At the HSE06 ΔSCF on r2SCAN+rVV10 geometries level, a surface Zr atom (bonded to 6 O, and to N of the adsorbate; 1.6 Å below the adsorbate-free surface's top heavy atom) beside intact adsorbed N2H4 on hydroxylated (-111) face of monoclinic-phase ZrO2 bearing 4.5 bridging OH groups per square nanometer (surface coverage 0.75 nm⁻²) (remark: its lab check passed, but had no case like this; its calibration, in a metal, may not carry over; less sure for a transition metal in a compound) shows a BE(Zr 3d5/2) relative to E_vac of the surface prior to adsorption (single-line experimental calibration) of 185.85 eV.